Simulation summary

PBEsol gives interstitial antimony (Sb$_\text{i}$) diffusion in cubic InP (F$\bar{4}$3m) (path: the lowest for long-range travel, charge +3) (remark: a rival form or path lies close; the same calculation in r2SCAN missed its lab check) a lowest principal value of the migration dipole tensor, P$_{saddle}$ − ⟨P$_{ground}$⟩ with the ground state averaged over its orientations (positive when it dilates the lattice) of -5.1 eV, an intermediate principal component of the activation elastic dipole, saddle point minus orientation-averaged ground state (positive if it expands the crystal) of -4.5 eV and a maximum eigenvalue of the elastic dipole difference P$_{saddle}$ − ⟨P$_{gs}$⟩, with ⟨ ⟩ the average over orientations (positive = expansive) of 5.1 eV. r2SCAN gives antipolar orthorhombic (Pbca) Hf0.25Zr0.75O2 with Ca on 3.12% of the cation sites and compensating vacancies on 1.56% of the O sites (stress-free, one quasi-random Zr24Hf7CaO63 cell) (remark: not checked against measurements) a total energy difference with respect to the polar Pca2_1 polymorph of -10.3 meV per formula unit. HSE06 on r2SCAN geometries predicts that an O atom (bonded to 1 In, 1 Ga and 2 Zn; 2.73 Å from the defect) at an O vacancy (charge +2; the missing O was bonded to 1 In, 1 Ga and 2 Zn; nearest metals Zn at 2.1 Å, Zn at 2.3 Å, Ga at 2.3 Å, In at 2.6 Å and Ga at 2.9 Å) in amorphous multicomponent oxide with In, Ga and Zn cations in a mole ratio of 1:1:4 (remark: such values missed their lab check; a learned potential made the glass) has a NQCC C_Q for ¹⁷O of -3.22 MHz. DD-r2SCAN + one-dimensional multiphonon theory with HSE06 coupling gives a hydrogen–nitrogen defect pair (H$_\text{i}$–N$_\text{O}$) in wurtzite ZnO (P6$_{3}$mc) (spin magnetic moments of 1 and 0 μB in charge states +3 and +2, respectively) (remark: one charge is never the lowest (negative U); the pair isn't bound at some charges; from an extrapolated curve; other routes probably dominate; such values missed their lab check badly, and real capture can be far faster) a direct nonradiative multiphonon electron capture cross section at room temperature, initial charge state +3 of 5.2e-20 cm².